[r2SCAN meta-GGA] Pb4Bi4Se5Te5 (space group Pm), +1.6% biaxial strain in the (001) plane: calculated bandgap = 0.8 eV
[DFT (PBEsol)] Ga₄AlAsBi₄ (space group Imm2), on the lattice of Ga4AlAsSb4: calculated bandgap = 0.0 eV
[HSE06 hybrid DFT] NiCu5 (space group Cmmm), at 10 GPa: calculated bandgap = 0.0 eV
[HSE06 hybrid DFT] AcCd₂BiO₆ (space group R3), -2.4% biaxial strain in the (0001) plane: calculated bandgap = 2.4 eV
[DD-PBE0+SOC] RbK₂Cu₃Sb₂ (space group R3̄m): calculated bandgap = 1.9 eV
[r²SCAN-L] AgNi₈In₃ (space group R3m), at 5 GPa: calculated bandgap = 0.0 eV
[GLLB-SC] PbS (lead(II) sulfide) (space group P6₃mc): calculated bandgap = 1.1 eV [expt.: PbS (cubic, Fm-3m): band gap = 0.41 eV (298 K)]
[HSE06 hybrid DFT] VNi (space group Amm2): calculated bandgap = 0.0 eV